Calculated properties

Compound  Symmetry  Case  Theory  Remark  Result
hexagonal SrTl₂  P6₃/mmc, No. 194  cell and coordinates from the r²SCAN meta-GGA  HSE  -  G/A (ballistic) across (0001) 0.156 ×10¹⁵ S/m²; G/A (ballistic) across (101̄0) 0.166 ×10¹⁵ S/m²; G/A (ballistic) across (112̄0) 0.168 ×10¹⁵ S/m²; G/A (ballistic) across (101̄1) 0.167 ×10¹⁵ S/m²
tetragonal Hf₂Si (dihafnium silicide)  I4/mcm, No. 140  -  RPBE  not checked against measurements  G/A (ballistic) across (001) 0.538 ×10¹⁵ S/m²; G/A (ballistic) across (100) 0.275 ×10¹⁵ S/m²; G/A (ballistic) across (110) 0.270 ×10¹⁵ S/m²; G/A (ballistic) across (101) 0.470 ×10¹⁵ S/m²; G/A (ballistic) across (111) 0.426 ×10¹⁵ S/m²; mean ballistic G/A, averaged over all planes 0.384 ×10¹⁵ S/m²
D022 Ga₃Nb  -  cell and coordinates from the r²SCAN meta-GGA  GGA-PBEsol  -  G/A (ballistic) across (001) 0.174 ×10¹⁵ S/m²; G/A (ballistic) across (100) 0.148 ×10¹⁵ S/m²; G/A (ballistic) across (110) 0.146 ×10¹⁵ S/m²; G/A (ballistic) across (101) 0.159 ×10¹⁵ S/m²; G/A (ballistic) across (111) 0.153 ×10¹⁵ S/m²
orthorhombic Au₂Sr  Imma, No. 74  structure optimized with r2SCAN, axes chosen so that c > b > a  r2SCAN+SOC  -  G/A (ballistic) across (111) 0.403 ×10¹⁵ S/m²
orthorhombic Bi₂Zr  Pnnm, No. 58  at the r2SCAN equilibrium geometry, lattice constants ordered c < a < b  HSE  without dispersion, so weakly bound layers or chains may lie too far apart  G/A (ballistic) across (001) 0.0863 ×10¹⁵ S/m²; G/A (ballistic) across (100) 0.0633 ×10¹⁵ S/m²; G/A (ballistic) across (010) 0.101 ×10¹⁵ S/m²; G/A (ballistic) across (110) 0.0757 ×10¹⁵ S/m²; G/A (ballistic) across (101) 0.0842 ×10¹⁵ S/m²; G/A (ballistic) across (011) 0.0882 ×10¹⁵ S/m²
orthorhombic Li₄Sb₄Sr₃  Immm, No. 71  structure optimized with r2SCAN, axes chosen so that c > b > a  HSE  without dispersion, so weakly bound layers or chains may lie too far apart; its Fermi surface is small, so slight doping could change this greatly  G/A (ballistic) across (001) 0.00844 ×10¹⁵ S/m²; G/A (ballistic) across (100) 0.0173 ×10¹⁵ S/m²; G/A (ballistic) across (010) 0.0310 ×10¹⁵ S/m²; G/A (ballistic) across (110) 0.0227 ×10¹⁵ S/m²; G/A (ballistic) across (101) 0.0167 ×10¹⁵ S/m²; G/A (ballistic) across (011) 0.0283 ×10¹⁵ S/m²
cubic Ag₂InMg  Fm3̄m, No. 225  cell and coordinates from the r²SCAN meta-GGA  r2SCAN+SOC  the lattice has imaginary phonons at 295 K in one or more functionals  G/A (ballistic) across (001) 0.614 ×10¹⁵ S/m²; G/A (ballistic) across (110) 0.607 ×10¹⁵ S/m²; G/A (ballistic) across (111) 0.632 ×10¹⁵ S/m²
hexagonal AuCd₃  P6₃cm, No. 185  cell and coordinates from the r²SCAN meta-GGA  LAK  -  G/A (ballistic) across (0001) 0.412 ×10¹⁵ S/m²; G/A (ballistic) across (101̄0) 0.476 ×10¹⁵ S/m²; G/A (ballistic) across (112̄0) 0.490 ×10¹⁵ S/m²; G/A (ballistic) across (101̄1) 0.474 ×10¹⁵ S/m²
B19 IrMo  -  r2SCAN cell and atomic positions, with c > a > b  GGA-PBEsol  -  G/A (ballistic) across (111) 1.14 ×10¹⁵ S/m²
tetragonal CoGa₃  P4₂/mnm, No. 136  cell and coordinates from the r²SCAN meta-GGA  r²SCAN  -  G/A (ballistic) across (001) 0.239 ×10¹⁵ S/m²; G/A (ballistic) across (100) 0.219 ×10¹⁵ S/m²; G/A (ballistic) across (110) 0.205 ×10¹⁵ S/m²; G/A (ballistic) across (101) 0.216 ×10¹⁵ S/m²; G/A (ballistic) across (111) 0.218 ×10¹⁵ S/m²
cubic Ni₂SiZn₃  Fd3̄m, No. 227  cell and coordinates from the r²SCAN meta-GGA  r²SCAN  -  G/A (ballistic) across (001) 0.577 ×10¹⁵ S/m²; G/A (ballistic) across (110) 0.584 ×10¹⁵ S/m²; G/A (ballistic) across (111) 0.578 ×10¹⁵ S/m²
digenite (Cu₉S₅)  -  cell and coordinates from the r²SCAN meta-GGA  HSE  -  G/A (ballistic) across (0001) 0.126 ×10¹⁵ S/m²; G/A (ballistic) across (101̄0) 0.287 ×10¹⁵ S/m²; G/A (ballistic) across (112̄0) 0.283 ×10¹⁵ S/m²; G/A (ballistic) across (101̄1) 0.286 ×10¹⁵ S/m²
orthorhombic CuS₂ (copper disulfide)  Pnnm, No. 58  -  HSE  not checked against measurements  G/A (ballistic) across (001) 0.585 ×10¹⁵ S/m²; G/A (ballistic) across (100) 0.711 ×10¹⁵ S/m²; G/A (ballistic) across (010) 0.490 ×10¹⁵ S/m²; G/A (ballistic) across (110) 0.663 ×10¹⁵ S/m²; G/A (ballistic) across (101) 0.616 ×10¹⁵ S/m²; G/A (ballistic) across (011) 0.587 ×10¹⁵ S/m²
orthorhombic MoPt  Pmma, No. 51  -  TASK  not checked against measurements  G/A (ballistic) across (111) 0.861 ×10¹⁵ S/m²; mean ballistic G/A, averaged over all planes 0.767 ×10¹⁵ S/m²
tetragonal BaMgSi  P4/nmm, No. 129  cell and coordinates from the r²SCAN meta-GGA  LAK  its Fermi surface is small, so slight doping could change this greatly  G/A (ballistic) across (001) 0.0280 ×10¹⁵ S/m²; G/A (ballistic) across (100) 0.0474 ×10¹⁵ S/m²; G/A (ballistic) across (110) 0.0447 ×10¹⁵ S/m²; G/A (ballistic) across (101) 0.0427 ×10¹⁵ S/m²; G/A (ballistic) across (111) 0.0432 ×10¹⁵ S/m²
antifluorite diiridium phosphide  -  -  GGA-PBEsol  not checked against measurements; the lattice has imaginary phonons at 295 K in one or more functionals  G/A (ballistic) across (001) 0.802 ×10¹⁵ S/m²; G/A (ballistic) across (110) 0.828 ×10¹⁵ S/m²; G/A (ballistic) across (111) 0.848 ×10¹⁵ S/m²; mean ballistic G/A, averaged over all planes 0.824 ×10¹⁵ S/m²
cubic HgSr  Pm3̄m, No. 221  cell and coordinates from the r²SCAN meta-GGA  r²SCAN  -  G/A (ballistic) across (001) 0.496 ×10¹⁵ S/m²; G/A (ballistic) across (110) 0.557 ×10¹⁵ S/m²; G/A (ballistic) across (111) 0.592 ×10¹⁵ S/m²
ε-Au₃In  -  at the r2SCAN equilibrium geometry, lattice constants ordered a < c < b  GGA-PBEsol  -  G/A (ballistic) across (001) 0.713 ×10¹⁵ S/m²; G/A (ballistic) across (100) 0.833 ×10¹⁵ S/m²; G/A (ballistic) across (010) 0.802 ×10¹⁵ S/m²; G/A (ballistic) across (110) 0.843 ×10¹⁵ S/m²; G/A (ballistic) across (101) 0.801 ×10¹⁵ S/m²; G/A (ballistic) across (011) 0.764 ×10¹⁵ S/m²
cubic Cu₂LiSi  Fm3̄m, No. 225  -  LAK  not checked against measurements  G/A (ballistic) across (001) 0.806 ×10¹⁵ S/m²; G/A (ballistic) across (110) 0.810 ×10¹⁵ S/m²; G/A (ballistic) across (111) 0.834 ×10¹⁵ S/m²; mean ballistic G/A, averaged over all planes 0.818 ×10¹⁵ S/m²
orthorhombic GeIrY  Pnma, No. 62  r2SCAN cell and atomic positions, with c > a > b  GGA-PBEsol  -  G/A (ballistic) across (001) 0.243 ×10¹⁵ S/m²; G/A (ballistic) across (100) 0.233 ×10¹⁵ S/m²; G/A (ballistic) across (010) 0.298 ×10¹⁵ S/m²; G/A (ballistic) across (110) 0.285 ×10¹⁵ S/m²; G/A (ballistic) across (101) 0.244 ×10¹⁵ S/m²; G/A (ballistic) across (011) 0.311 ×10¹⁵ S/m²
tetragonal AsIrLa  I4₁md, No. 109  cell and coordinates from the r²SCAN meta-GGA  r²SCAN  -  G/A (ballistic) across (001) 0.272 ×10¹⁵ S/m²; G/A (ballistic) across (100) 0.328 ×10¹⁵ S/m²; G/A (ballistic) across (110) 0.387 ×10¹⁵ S/m²; G/A (ballistic) across (101) 0.339 ×10¹⁵ S/m²; G/A (ballistic) across (111) 0.388 ×10¹⁵ S/m²
tetragonal TaTe₄ (tantalum tetratelluride)  P4/mcc, No. 124  cell and coordinates from the r²SCAN meta-GGA  GGA-PBEsol  without dispersion, so weakly bound layers or chains may lie too far apart  G/A (ballistic) across (001) 0.252 ×10¹⁵ S/m²; G/A (ballistic) across (100) 0.121 ×10¹⁵ S/m²; G/A (ballistic) across (110) 0.121 ×10¹⁵ S/m²; G/A (ballistic) across (101) 0.204 ×10¹⁵ S/m²; G/A (ballistic) across (111) 0.180 ×10¹⁵ S/m²
trigonal GaIY  P3̄m1, No. 164  cell and coordinates from the r²SCAN meta-GGA  GGA-PBEsol  without dispersion, so weakly bound layers or chains may lie too far apart  G/A (ballistic) across (0001) 0.0416 ×10¹⁵ S/m²; G/A (ballistic) across (101̄0) 0.109 ×10¹⁵ S/m²; G/A (ballistic) across (112̄0) 0.110 ×10¹⁵ S/m²; G/A (ballistic) across (101̄1) 0.107 ×10¹⁵ S/m²
cubic AlAu₂Ti  Fm3̄m, No. 225  -  r²SCAN  not checked against measurements; the lattice has imaginary phonons at 295 K in one or more functionals  G/A (ballistic) across (001) 0.536 ×10¹⁵ S/m²; G/A (ballistic) across (110) 0.554 ×10¹⁵ S/m²; G/A (ballistic) across (111) 0.590 ×10¹⁵ S/m²; mean ballistic G/A, averaged over all planes 0.561 ×10¹⁵ S/m²